Formula & Symmetry & Case & Functional & Remark & Result \\
\hline
MnPdCuGe2 & I-4m2, tetragonal & - & r2SCAN+SOC & - & DOS within ~0.2 eV of E_F 0.332 states/eV per atom; largest on-site spin moment 4.149 Bohr magnetons; maximum absolute m_orb over all atomic sites 0.011 Bohr magnetons \\
MgAg5 & F-43m, cubic & - & DFT-PBEsol & - & lowest Γ-point phonon frequency excluding acoustic modes (imaginary reported as negative) -40.24 cm^-1 \\
FeF4 & Cmmm & +1.5% uniaxial strain along [100] & DFT-HSE06 & not the ground state & computed energy band gap 2.69 eV \\
CuBO2 & I-42d, tetragonal & - & DFT-r2SCAN & doubtful: it includes the strain energy of another functional's geometry & E_f -1.63 eV per atom \\
NaIH6 & R-3m & - & DFT-HSE06 & doubtful & electron band mass 0.30 m_e \\
CdGeN2 & R-3m & - & DFT-PBEsol & - & DOS within ~0.2 eV of E_F 0.176 states/eV per atom; mean magnitude of the group velocity on the Fermi surface 2.657 10⁵ m/s; second-order elastic constant C11 97.32 GPa; second-order elastic constant C12 51.07 GPa; second-order elastic constant C13 69.77 GPa; second-order elastic constant C33 243.2 GPa \\
In4As3Bi & P-43m, cubic & - & revPBE0 & - & computed minimum direct band gap 0.447 eV \\
Ca2Cu2Ga & C2/m, monoclinic & - & DFT-HSE06 & - & computed energy band gap 0.00 eV \\
AlBNP & Pmc21, orthorhombic & - & DFT-r2SCAN & - & incompressibility 173 GPa \\
MgSc3Ru2 & P4/mmm & - & OFR2 & - & DOS within ~0.2 eV of E_F 0.636 states/eV per atom \\
GaAl5Sb5As & Cm & - & DFT-r2SCAN & - & E_f -0.30 eV per atom \\
Na2LiNbS4 & P-42m, tetragonal & - & DFT-PBEsol & - & computed minimum direct band gap 2.894 eV \\
AgAlSiS4 & I-4, tetragonal & biaxially strained by -0.5% in the (001) plane & r2SCAN+D4 & - & lowest Γ-point phonon frequency excluding acoustic modes (imaginary reported as negative) 65.80 cm^-1; average ε_∞ 5.023; long-wavelength index of refraction (isotropic average) 2.241; n_e − n_o -0.008 \\
Hf2TiS2Se4 & P-3m1, trigonal & - & rVV10 & - & second-order elastic constant C33 44.29 GPa; second-order elastic constant C44 11.35 GPa; isotropic Poisson ratio (VRH) 0.242 \\
In2AlP2Bi & P-3m1, trigonal & - & DFT-r2SCAN & - & DOS within ~0.2 eV of E_F 0.332 states/eV per atom \\
TaW2S4 & C2/m, monoclinic & - & PET-OMat-S (machine-learned potential) & without LO-TO splitting & highest optical phonon frequency at Γ 393 cm^-1 \\
InBiTa2O8 & P-1, triclinic & biaxially strained by +0.8% in the (001) plane & MACE-MPA-0 (machine-learned potential) & - & volume per atom 13.3 Å³ per atom \\
LiSrZnF6 & P312, trigonal & biaxially strained by -0.75% in the (0001) plane & MACE-MPA-0 (machine-learned potential) & without LO-TO splitting & highest optical phonon frequency at Γ 406 cm^-1 \\
HfTi2C3 & P3m1, trigonal & - & MS0 & - & electron band mass 0.54 m_e \\
CaMgSc4In6 & C2/m, monoclinic & - & DFT-PBEsol & - & E_f -0.39 eV per atom \\
calcium magnesium silicide (CaMgSi) & F-43m, cubic & - & DFT-PBEsol & doubtful & ε(0) 17.4 \\
Na2AlGaTe4 & I-42m, tetragonal & - & DFT-r2SCAN & doubtful & ε(0) 16.8 \\
ZrAg5 & P4/mmm, tetragonal & - & PET-OMat-S (machine-learned potential) & - & second-order elastic constant C44 44.73 GPa; isotropic Poisson ratio (VRH) 0.369; longitudinal sound velocity v_l (polycrystalline) 3.585 km/s; isotropic aggregate V_S 1.635 km/s; θ_D from elastic constants 207.2 K \\
Y2Ag3 & I4/mmm & - & DFT-r2SCAN & - & bulk resistivity at room temperature 24.7 μΩ·cm \\
CoPtCu10 & C2/m, monoclinic & under an applied pressure of 3 GPa & EAM (force field) & - & volume per atom 11.4 Å³ per atom \\
Mg2PdAg & P4/mmm, tetragonal & - & OFR2 & - & E_f -0.44 eV per atom \\
Ag3NbSe2Te2 & Cmm2, orthorhombic & - & DFT-r2SCAN & - & volume per atom 31.3 Å³ per atom \\
AlPd2Cu & Fm-3m, cubic & - & DFT-PBEsol & - & lowest Γ-point phonon frequency excluding acoustic modes (imaginary reported as negative) 149.8 cm^-1 \\
InAl5AsSb5 & P3m1, trigonal & (11-20) in-plane biaxial strain of +3%, no out-of-plane cell relaxation & DFT-HSE06 & - & computed energy band gap 0.82 eV \\
HfSiO4 & I41/amd & -1% biaxial strain in the (100) plane & DFT-r2SCAN & - & computed minimum direct band gap 6.437 eV \\
CdHg3Te4 & R3m, rhombohedral & under an applied pressure of 1.5 GPa & DFT-PBEsol & - & lowest Γ-point phonon frequency excluding acoustic modes (imaginary reported as negative) 16.77 cm^-1 \\
A15 Mo3Ge & - & - & r2SCAN+SOC & - & volume per atom 15.0 Å³ per atom \\